Compound  Space group  Functional  net magnetic moment μ [μ_B/atom]
FeO2  I-42d, tetragonal  r2SCAN  0.00
Be2ZnLi2O4  Cm, monoclinic  r2SCAN  0.00